[harmonic transition-state theory on RPBE//rev-vdW-DF2] Co(CO)3(NO)* → Co(CO)3* + NO* on Al/Co-terminated CoAl(110) (remark: the program warned about an electronic state; no saddle was found on the path): log10 k_fwd (s⁻¹) at 200 °C = 12.4, log10 k_fwd (s⁻¹) at 300 °C = 12.6, log10 k_fwd (s⁻¹) at 400 °C = 12.8, log10 kb (s⁻¹ per site, unit coverages) at 300 °C = 3.2, base-10 logarithm of the reactive sticking coefficient at 300 °C = 0.0
[rev-vdW-DF2 on r²SCAN+rVV10 geometries] Ga adatom on freestanding h-BN monolayer with a one-ring, six-atom pore, 6 rim atoms each bonded to one H (remark: not checked against measurements): ΔE‡ for passage through the sheet, relative to the landing site = 0.84 eV, energy barrier for passing through the monolayer from its lowest-energy site = 1.04 eV
[optB88-vdW//rev-vdW-DF2] the reaction BH3* + F* → BH2* + HF* on Ru(0001) (remark: not checked against measurements): reaction energy for separately adsorbed reactants and products = 0.90 eV
[HSE06] amorphous In-Ga-Zn oxide (In:Ga:Zn = 2:1:3), O vacancy (charge +1; the missing O was bonded to 2 In and 1 Zn; nearest metals In at 2.1 Å, In at 2.3 Å, Zn at 2.3 Å, In at 3.0 Å and In at 3.2 Å) (remark: not checked against measurements; a learned potential made the glass): energy of charge state q minus the mean energy of states q−1 and q+1 (q is never stable when positive) = 0.19 eV
[r²SCAN+rVV10] amorphous SiO2 slab with an areal density of 4.1 OH per nm², etch step (*O)2SiF2 + HCl(g) → (*O)SiClF2 + *OH (HCl breaking the Si-O back bond; once the site has reacted with 1 HF), one Si at the site coordinated before the step to F at 1.57 and 1.58 Å and O at 1.59 and 1.61 Å, 1.45 nm² simulation cell (remark: one patch of a glass that a learned potential made; one site of one small amorphous model; the surface is metastable, as it has a lower form): new Si–Cl bond length in the product = 2.02 Å, new O–H bond length in the product = 0.97 Å
[r2SCAN] amorphous InGaZnO4, O atom (bonded to 2 In and 2 Zn; 3.12 Å from the defect) at an O vacancy holding one H (charge -1; as H on metal; the missing O was bonded to 2 Ga and 1 Zn; nearest metals Ga at 1.9 Å, Zn at 2.5 Å, Ga at 2.9 Å, Ga at 3.1 Å and In at 3.6 Å) (remark: not checked against measurements; a learned potential made the glass; metals trap two of the electrons, and in HSE06 such forms are almost never as stable as charge +1; includes a lasting rearrangement of the glass; without the cell's charged background, about 0.2 eV higher per unit of positive charge; with the core hole its sign may differ): ΔEB(O 1s, initial state) with respect to the pristine-film O average = -0.53 eV, O 1s binding energy shift without final-state effects, relative to the same atom in the absence of the defect = 0.18 eV
[a collision-limit estimate on ωB97M(2)//PBE0-D3(BJ)] gas-phase reaction IrCp(CO)(NMe3) → IrCp(CO) + NMe3 (remark: not checked against measurements; a ground state's spin is unsure): upper bound on log10(k∞/s⁻¹) at 200 °C = -1.1, upper bound on log10(k∞/s⁻¹) at 300 °C = 2.5, upper bound on log10(k∞/s⁻¹) at 400 °C = 5.0
[PBEsol + Landauer transport] fcc Rh(111) / ~5 Å melt-quenched TaN / fcc Rh(111) junction, lowest-energy of 3 small samples, listed bottom to top, close-packed rows parallel, both leads aligned (remark: the same calculation in r2SCAN missed its lab check on sharp joins of pure metals; a learned potential made the glass): specific resistance = 2.86 fΩ m², average electron reflection coefficient = 86.3 %, areal Landauer conductance = 0.3014 ×10¹⁵ S/m²
[r²SCAN-D4/SMD//B3LYP-D4] neutral Ga–As bond hydrolysis in Ga(OH)2(H2O)–AsH2 (GaAs cluster model) in water, hydrolytic cleavage in neat water with 6 additional explicit waters (remark: this method missed its lab check; includes the metal's uptake of water; the metal may hold too few waters): free energy of the pre-reaction complex with respect to the isolated reactants at 25 °C = -21.4 kJ mol⁻¹, ΔG‡ of the first step (H transfer) measured from the separated reactants at 25 °C = 46.3 kJ mol⁻¹, relative Gibbs free energy of the intermediate at 25 °C (bond not yet cleaved, nothing new on the metal centre apart from water, separated reactants = 0) = 2.5 kJ mol⁻¹, Gibbs free energy change from the separated reactants to the product complex at 25 °C = -16.2 kJ mol⁻¹
[r²SCAN+rVV10] hydrogen-terminated silicon (110) with one Si-H bond per top-layer atom, etch step (*Si)(*SiH)SiCl2 + HCl(g) → (*Si)SiCl3 + *SiH2 (HCl breaking the Si-Si chain bond; once the site has reacted with 1 HCl), 1.25 nm² surface cell (remark: not checked against measurements): E_ads = E(surface + reactant) − E(surface) − E(reactant) = -0.20 eV, E_rxn (product minus isolated reactants) = 0.38 eV
[transition-state theory on ωB97M-V//r²SCAN+rVV10] amorphous Al2O3 with 7.2 OH per 100 Å² of surface, reaction O-H* + AlMe2(OiPr) → O-AlMe(OiPr)* + CH4 (AlMe2(OiPr) = isopropoxodimethylaluminium), in-plane cell area 1.11 nm², pressure of the gas 10 Pa (remark: r2SCAN+rVV10 missed its lab check on sticking probabilities; includes a surface proton's move; one patch of a glass that a learned potential made; the slab has a lower form; with estimated vibrations): log10 of the forward rate constant from the adsorbed state (s⁻¹) at 250 °C = 4.1
[LDA on r²SCAN+rVV10 geometries] unsupported 6-cation-layer HfO2 (010) slab cleaved from the monoclinic P21/c phase, bare surfaces (remark: not checked against measurements): surface formation energy (mean of both faces) = 1.7 J/m², ΔE_tot w.r.t. the bulk P21/c phase = 475.0 meV per cation, magnitude of the vacuum potential step across the slab = 0.00 eV
[transition-state theory on r²SCAN+rVV10 (no better than guessing on published processes)] bare Ru(0001) surface versus a methylated amorphous SiO2 surface used to model SiOCH, with 2.8 Si-CH3 and 1.4 OH per nm², initial uptake of tricarbonyl(trimethylenemethane)ruthenium after the inhibitor 3-hexyne (100 Pa; a full layer wherever it stays), 10 Pa precursor partial pressure (remark: this method missed its lab check on sticking probabilities; first steps on ideal surfaces, not a film's selectivity; one patch of a glass that a learned potential made; the limits are for a further step that takes 1 s or no time; the slab may have a lower form; this approach missed its lab check on selectivity; uptake on Ru(0001) is rough; uptake on SiOCH may be too low): lower bound on the orders of magnitude by which uptake is faster on Ru(0001) than on SiOCH at 250 °C = -9.1, lower bound on the orders of magnitude by which uptake is faster on Ru(0001) than on SiOCH at 350 °C = -7.7, upper limit of log10 of the uptake rate on Ru(0001) over that on SiOCH at 250 °C = -7.7, upper limit of log10 of the uptake rate on Ru(0001) over that on SiOCH at 350 °C = -4.4
[r²SCAN+rVV10] one Au atom on free-standing pristine monolayer h-BN, at 2% biaxial tension (remark: this method missed its lab check): Eb at the lowest-energy site, relative to the free atom (positive = bound) = 0.58 eV, saddle-point energy for passing through, measured from the free-atom limit = 7.42 eV, lowest-energy-site energy with respect to bulk gold = 3.24 eV, transition-state energy of through-layer migration, bulk gold as reference = 11.24 eV
[r²SCAN-D4//ωB97X-D3(BJ)] gas-phase dissociative ionization e⁻ + AlH2(NEtMe2) → AlH(NEtMe2) + H⁺ + 2 e⁻ (remark: not checked against measurements): thermochemical threshold Eth(0 K) = 16.34 eV
[LAK + Landauer transport] chlorine at the Σ11 [1-10](113) symmetrical tilt grain boundary in body-centered cubic molybdenum, interstitial occupancy, solute areal density of 1.01×10¹⁴ cm⁻² (remark: the same calculation in r2SCAN missed its lab check on pure metals' clean boundaries; may not be converged): additional specific resistance due to the solute = 0.099 fΩ m², specific resistance = 1.01 fΩ m², average electron reflection coefficient = 54.2 %, areal Landauer conductance = 0.5378 ×10¹⁵ S/m²
[r2SCAN] amorphous Ga-Zn-O with Ga:Zn = 5:1, O atom (neighbours Ga at 1.89 Å (which has 5 O), Ga at 1.91 Å (3 O), Ga at 2.03 Å (5 O), Zn at 2.38 Å (5 O); 2.5 Å from the defect) at an O vacancy holding two H (charge +1; as H2; the missing O was bonded to 3 Ga; nearest metals Ga at 1.7 Å, Ga at 2.6 Å, Ga at 2.8 Å, Ga at 2.9 Å and Ga at 3.4 Å) (remark: a learned potential made the glass; this form is never the stable one in HSE06): s-channel spin population in the atom's projector augmented-wave sphere = 0.007 electrons, p-electron spin moment of the atom within its PAW sphere = 0.049 electrons
[r2SCAN] P63mc 4H-SiC with 0.781% substitution of Si by Te (3.8×10²⁰ cm⁻³), periodic array of neutral dopants, site beside 4 C (hexagonal), at the undoped r2SCAN lattice, site symmetry 3m (remark: not checked against measurements; another form is close in energy, and other methods may prefer it): average bond length around Te = 2.135 Å, shortest distance from Te to an atom in its first coordination shell = 2.088 Å, longest Te nearest-neighbor bond length = 2.276 Å, distance of Te from the ideal lattice position = 0.37 Å, average nearest-neighbor distance of the replaced atom in the undoped crystal = 1.888 Å, average linear lattice strain if the cell were allowed to relax = 0.141 %
[r²SCAN-D4//ωB97X-D3(BJ)] I atom loss from gaseous CFBr2I to form CFBr2 (remark: not checked against measurements): dissociation energy at 0 K = 1.69 eV
[transition-state theory on ωB97M-V//r²SCAN+rVV10] amorphous TiO2 with 4.1 OH per nm², MoO2Cl2 adsorbed on a full inhibitor layer of butanethiol (bound by BuSH + OH* → C4H9S* + H2O; 2.7 per nm²), 1.46 nm² cell, gas at 10 Pa (remark: not checked against measurements; one patch of a glass that a learned potential made; with estimated vibrations): log₁₀ of the equilibrium fractional surface coverage of the undissociated molecule at 400 °C, reactions excluded = -3.6
[r2SCAN] wurtzite GaN doped with Sc (16.7% of all cation sites), with the dopants filling adjacent c-planes in sequence, Ga40Sc8N48 cell at zero stress, uniform ferroelectric switching through the h-BN-like structure (remark: the same calculation in r2SCAN+rVV10 missed its lab check; real films switch at far lower fields): homogeneous-switching coercive field from the path's steepest slope, forward = 38.1 MV/cm, backward intrinsic coercive field (maximum-slope estimate from the switching path) = 38.2 MV/cm
[r2SCAN] polar orthorhombic (Pca21) ZrO2 with Al on 6.25% of the cation sites and compensating vacancies on 1.56% of the O sites, clamped to the polar phase's (001) plane at -1% biaxial strain, in its own lowest orientation, one quasi-random Zr30Al2O63 cell (remark: not checked against measurements): short lattice constant of the pseudocubic cell = 5.004 Å, intermediate-length cell edge in the pseudocubic setting = 5.112 Å, maximum pseudocubic lattice parameter = 5.223 Å
[PBEsol ΔSCF on r²SCAN+rVV10 geometries] bare (111)-oriented copper surface, surface Cu atom (bonded to 9 Cu, and to I of the adsorbate; level with the adsorbate-free surface's top heavy atom; one of 4 alike) beside intact adsorbed SiH2I2, areal coverage of 1.14 per square nanometer (remark: its lab check passed, but had no case like this; partly dissociated, with a bond stretched by over 18%; at best metastable, as a reacted form is lower): Fermi-referenced Cu 2p3/2 XPS binding energy calibrated to a single measured peak = 932.72 eV, Cu 2p3/2 core-level shift with respect to the substrate line = -0.09 eV
[harmonic transition-state theory on optB88-vdW//rev-vdW-DF2] reaction acac* → CH3C(O)CHC(CH2)O* + H* on Ni/Si-terminated NiSi(010) (axes b < a < c), acac: acetylacetonate (remark: the same calculation in rev-vdW-DF2 missed its lab check on barriers): log10 k_fwd (s⁻¹) at 200 °C = 1.7, log10 k_fwd (s⁻¹) at 300 °C = 3.6, log10 k_fwd (s⁻¹) at 400 °C = 4.9, log10 kb (s⁻¹ per site, unit coverages) at 300 °C = 3.2